Simulation summary

crystal  symmetry  case  method  remark  result
amorphous In-Zn oxide (In:Zn = 2:1)  -  O atom (bonded to 2 In and 2 Zn; 3.50 Å from the defect) at an O vacancy (charge 0; the missing O was bonded to 3 In and 1 Zn; nearest metals In at 1.7 Å, In at 2.2 Å, Zn at 2.3 Å, In at 2.7 Å and Zn at 3.4 Å)  DFT (r2SCAN)  such values missed their lab check; a learned potential made the glass; it may ionize in a larger cell  quadrupole coupling C_Q of ¹⁷O -0.97 MHz; field-gradient asymmetry η 0.71
Au on Ru's site in amorphous Ru50Zr50  -  mean over sites  DFT (r2SCAN)  this method missed its lab check; a learned potential made the glass; sites were chosen for an easy hop of the host's atom  activation energy of the vacancy hop relative to Ru's own (barrier difference less binding) -0.24 eV
interstitial F atom beneath the Rh(100) surface  -  1.7 fluorine atoms per nm², in the most stable of the sites lying 2.15 to 4.3 Å under the surface  rev-vdW-DF2  -  largest displacement of a host atom 0.50 Å; strain energy of the host lattice 2.86 eV
tungsten-doped TiO2 (anatase) with titanium vacancies (Ti sites per 16 f.u.: 2 substituted, 1 empty)  -  energetically preferred among sampled configurations, mechanically free  DFT (LDA)  the same calculation in r2SCAN+rVV10 missed its lab check; these methods wrongly put other TiO2 phases below rutile  energy relative to the rutile phase 7.0 meV per formula unit
gas-phase dissociative ionization e⁻ + Pt(CO)3(PMe3) → Pt(CO)3⁺ + PMe3 + 2 e⁻  -  -  B2GP-PLYP-D3(BJ)//ωB97X-D3(BJ)  not checked against measurements  thermochemical threshold energy at 0 K 10.11 eV
amorphous indium gallium zinc oxide with an atomic ratio of In:Ga:Zn = 3:2:1  -  O atom (bonded to 1 In and 1 Ga; to 2 In and 1 Ga without the defect; 1.68 Å from the defect) at interstitial H (charge +1; as a hydroxyl; nearest metals In at 2.5 Å, Zn at 2.5 Å, Zn at 2.8 Å, In at 2.9 Å and In at 3.0 Å)  DFT (r2SCAN)  such values missed their lab check; a learned potential made the glass; the sign means little, as η is near 1  quadrupole coupling C_Q of ¹⁷O -3.62 MHz; field-gradient asymmetry η 0.91
fifth transition state in the aqueous cleavage of the Si-N bond of Si(NH2)2(OH)-NHSiH3 (a cluster model of silicon nitride) by OH⁻  -  6 further explicit waters, etchant at 1 mol/L, associative path; at this point: Si-N breaks and H transfer  ωB97M-V/SMD//B3LYP-D4  -  Si-N Wiberg bond order (bond to the leaving group) 0.20; intrinsic atomic orbital charge on the central Si 1.77 e; intrinsic atomic orbital charge on the leaving N -0.97 e
reaction Al(C2H5)3* → Al(C2H5)2* + C2H5* on Al/Rh-terminated RhAl(110) precovered with 5.9 Cl per nm²  -  A = 1.01 nm²  RPBE//rev-vdW-DF2  the saddle has no imaginary mode on a rigid slab; the layer rearranges into a higher form than its reference, and a lower one may exist; it binds differently on the clean surface  energy of the transition state less that on the clean surface, both relative to the gas 0.78 eV
alpha-alumina  -  interstitial hydrogen atom neighboring a gallium-on-aluminum substitution, total spin moment of 1 μB in the 0 charge state and 0 μB in the -1 charge state  DD-r²SCAN  one charge is never the lowest (negative U); such values missed their lab check  vertical emission energy if radiative (electron capture at charge 0) 1.98 eV; vertical photoionization energy (electron release from charge -1) 6.81 eV; vertical emission energy if radiative (hole capture at charge -1) 3.34 eV; vertical photoionization energy (hole release from charge 0) 8.17 eV
gallium zinc oxide (amorphous, 2 Ga per 1 Zn)  -  O atom (bonded to 1 Ga and 2 Zn; to 1 Ga and 3 Zn without the defect; 3.77 Å from the defect) at interstitial H (charge -1; as a hydroxyl; nearest metals Ga at 2.5 Å, Ga at 2.7 Å, Ga at 3.1 Å, Ga at 3.3 Å and Ga at 3.3 Å)  LAK on r²SCAN geometries  such values missed their lab check; a learned potential made the glass; metals trap two of the electrons; includes a lasting rearrangement of the glass  quadrupole coupling C_Q of ¹⁷O 4.62 MHz
Ge(100)-(2×1)-H phase with all dimers doubly occupied as H–Ge–Ge–H  -  band of the bend of GeH bonded to three Ge (6 modes per cell) at the reacting site after the step Ge-H* + Hf(NMe2)4 → Ge-Hf(NMe2)3* + HNMe2, simulation cell of 1.3 nm²  r²SCAN+rVV10  not checked against measurements; the product may have lower forms  infrared intensity (per cell, field normal to the surface) 0.9 km/mol
ditungsten carbide  P-31m, No. 162  Pt in solid solution, rich limits from the elemental reference phases or the onset of spontaneous vacancy formation, neglecting secondary compound phases  PBEsol on r²SCAN geometries  not checked against measurements  equilibrium activation energy of diffusion as an interstitial, from its most stable site (W-rich) 4.70 eV; equilibrium activation energy of diffusion as an interstitial, from its most stable site (C-rich) 4.81 eV
the reaction HCHO* → HCO* + H* on Mo(110) precovered with 2.3 (Cp) per nm²  -  1.75 nm² cell  RPBE//rev-vdW-DF2  any barrier to entering the layer is left out  energy of the transition state relative to the gas-phase reactant -0.91 eV
pristine Ta(110)  -  ordered monolayer of the carboxylic acid C8H8O2 (R-COOH → RCOO* + ½ H2, R = benzyl), 2-molecule cell, 4.35 molecules/nm²  rev-vdW-DF2  this kind of calculation missed its lab check; such changes were mostly too negative; a carboxylate has bent over, and binds through its carbon too  change in work function on coating -1.40 eV
cubic Y2O3  Ia-3  Ge on Y's site next to interstitial O, charge 0, spin 1/2, on the Y site with 6 O at a mean 2.28 Å, about C1 symmetry, nucleus: Y with 7 O at 2.17 to 3.03 Å, 2.17 Å from the atom with the most spin  PBEsol on HSE06 geometries  this charge is never the stable one; the isotropic part lacks core polarization  isotropic ⁸⁹Y hyperfine coupling a 2.86 MHz; axial ⁸⁹Y hyperfine coupling b (A∥ = a + 2b) -0.36 MHz
zirconium disilicide  Cmcm, No. 63  freestanding 1.19-nm-thick (110)-oriented thin film, 20-layer slab, Si-terminated on both sides, outermost Si–Si interlayer spacing 0.37 Å before relaxation, transport along [001] at 300 K  PBEsol + non-self-consistent spin-orbit coupling on rescaled r²SCAN geometries  not checked against measurements  ballistic conductance per width (Fermi level shifted by -0.2 eV) 4.34 G₀/nm; ballistic conductance per width (Fermi level shifted by -0.1 eV) 3.59 G₀/nm; ballistic conductance per width (Fermi level shifted by +0.1 eV) 4.38 G₀/nm; ballistic conductance per width (Fermi level shifted by +0.2 eV) 4.41 G₀/nm
bare InAs(110)  -  etch step *InBr + Br2(g) → *InBr-Br + Br (on 1 As), where Br is shared with In (Br2 splitting its Br-Br bond; once the site has reacted with 1 Br2), 1.57 nm² cell  r²SCAN+rVV10  not checked against measurements; other bonds change too; the product isn't quite the equation's  reaction energy (from the separated reactants to the product) -2.35 eV
polar orthorhombic (Pca21) HfO2 with La on 6.25% of the cation sites and compensating vacancies on 1.56% of the O sites  -  (111) film at -1% biaxial strain, one quasi-random Hf30La2O63 cell, lowest unconstrained path found for polarization reversal in 32 formula units  DFT (LDA)  not checked against measurements  switching barrier 38.6 meV per formula unit
IrO2  P42/mnm  Zn on Ir's site, rich limits set by the pure elements or spontaneous vacancies, ignoring other compounds  DFT (r2SCAN)  not checked against measurements  solution energy (Ir-rich, Zn from bulk Zn) -0.86 eV; solution energy (O-rich, Zn from bulk Zn) -3.72 eV
gallium nitride  -  native nitrogen interstitial neighboring a manganese-on-gallium substitution, charge -1, spin 2, about Cs symmetry, nucleus: Ga with 4 N at 1.85 to 1.94 Å, 3.36 Å from the atom with the most spin, mean of 2 alike  hybrid DFT (HSE06)  the isotropic part lacks core polarization  isotropic ⁶⁹Ga hyperfine coupling a 14.0 MHz; axial ⁶⁹Ga hyperfine coupling b (A∥ = a + 2b) 0.99 MHz
dissociation of adsorbed Al(C2H5)3 into adsorbed Al(C2H5)2 and C2H5 on mixed Al/Ir-terminated IrAl(110) precovered with 3.9 aluminum atoms per nm²  -  A = 1.02 nm²  optB88-vdW//rev-vdW-DF2  the same calculation in rev-vdW-DF2 missed its lab check on clean surfaces' barriers; no saddle was found on the path; a reactant or product has no intact minimum  energy of the proposed path's top relative to the gas-phase reactant -1.87 eV
nickel disilicide  Fm-3m, No. 225  interstitial germanium atom  PBEsol on r²SCAN geometries  not checked against measurements; it pushes an atom of Si off its site  solution energy (against bulk Ge) 4.31 eV
cubic lanthanum oxide  Ia-3, No. 206  interstitial titanium atom  DD-RSH-CAM  a lower state may be missing; a further charge may be stable; this method missed its lab check  highest stable charge 4 e; lowest stable charge 0.00 e
interstitial H in amorphous In-Al-O with an In/Al atomic ratio of 2/1  -  -  hybrid DFT (HSE06)  a learned potential made the glass; not checked against measurements; leaves out levels buried in the valence band; some of its traps are shallow in r2SCAN, and may ionise in a larger cell  standard deviation over sites of the filled Kohn-Sham defect level (charge -1, as a hydroxyl beside two trapped electrons) 0.43 eV
zinc telluride  -  oxygen-on-tellurium substitution, neutral, O relaxed off-center  DFT (r2SCAN)  -  displacement of O from the lattice site 0.51 Å
gaseous S(O)H  -  name: hydridooxosulfur  G0W0@ωB97X-D3(BJ)//ωB97X-D3(BJ)  not checked against measurements  binding energy of occupied level 1 (counted from the highest, with levels of like energy grouped) 10.1 eV; binding energy of occupied level 2 (counted from the highest, with levels of like energy grouped) 11.2 eV; binding energy of occupied level 3 (counted from the highest, with levels of like energy grouped) 11.6 eV; binding energy of occupied level 4 (counted from the highest, with levels of like energy grouped) 13.4 eV; binding energy of occupied level 5 (counted from the highest, with levels of like energy grouped) 14.6 eV; binding energy of occupied level 6 (counted from the highest, with levels of like energy grouped) 15.2 eV
glassy In2O3  -  O atom (bonded to 4 In; 3.01 Å from the defect) (the higher in coupling of 2 such) at an O vacancy holding one H (charge +1; as H on metal; the missing O was bonded to 4 In; nearest metals In at 2.3 Å, In at 2.4 Å, In at 2.5 Å, In at 2.5 Å and In at 3.0 Å)  DFT (r2SCAN)  such values missed their lab check; a learned potential made the glass  quadrupole coupling C_Q of ¹⁷O 3.24 MHz; field-gradient asymmetry η 0.52
Si4O5N2 with an amorphous structure  -  reaction Si-N + H2 → Si-H + H-N of one molecule with one Si-N bond, minimum encountered when sampling such bonds  rev-vdW-DF2 on r²SCAN+rVV10 geometries  the same calculation in r2SCAN+rVV10 missed its lab check on reaction energies; a learned potential made the glass  reaction energy (from the free gas and the empty glass, negative if favourable) -1.06 eV
one P atom on free-standing monolayer 1H-MoS2 with O in place of one S of the upper face  -  -  r²SCAN+rVV10  r2SCAN+rVV10 missed the one such barrier measured; bonds of the sheet break open; a trap on the path costs more to leave; the atom probably desorbs more easily than it passes  barrier to pass through the sheet from where it lands (from above) 3.49 eV; barrier to pass through the sheet from where it lands (from below) 3.40 eV
Nb2O5 with an amorphous structure  -  reaction Nb-O + HF → Nb-F + H-O of one molecule with one Nb-O bond, representative scissile bond of 2 Å, attacked Nb center 6-fold coordinated by O, departing O 2-fold by Nb with a bond angle of 163°  rev-vdW-DF2 on r²SCAN+rVV10 geometries  barely checked against measurements; a learned potential made the glass; other bonds change too; probably about 0.2 eV too low, to judge by coupled cluster on molecules; the search is unsure in glasses with a metal; includes the molecule's move from another atom, where it may react more easily; the attacked bond doesn't fully break  activation barrier (from the molecule's lowest state beside the bond) 1.03 eV
bare (0001)-oriented β-Si3N4 surface  -  C atom (in C6H17N2Si; bonded to 3 H and N; C-N 1.50 Å; one of 3 alike) of reacted SiMe2(NMe2)2 (split into C6H17N2Si (on N and Si) and H (on N)), coverage = 0.67/nm2  r²SCAN ΔSCF on r²SCAN+rVV10 geometries  not checked against measurements; the surface is metastable, as it has a lower form; other products may be lower  core-level C 1s binding-energy shift (relative to C bonded to 3 H and N in gaseous SiMe2(NMe2)2) 0.61 eV; initial-state part of the C 1s shift (relative to C bonded to 3 H and N in gaseous SiMe2(NMe2)2) 1.84 eV; final-state (screening) part of the C 1s shift (relative to C bonded to 3 H and N in gaseous SiMe2(NMe2)2) -1.23 eV
amorphous In-Ga-Zn oxide (In:Ga:Zn = 3:1:2)  -  Zn atom (bonded to 4 O; 2.48 Å from the defect) at interstitial H (charge +1; as a hydroxyl; nearest metals Zn at 2.4 Å, Zn at 2.5 Å, Zn at 2.7 Å, Zn at 2.8 Å and Ga at 3.1 Å)  DFT (r2SCAN)  such values missed their lab check; a learned potential made the glass  quadrupole coupling C_Q of ⁶⁷Zn -34.9 MHz; field-gradient asymmetry η 0.89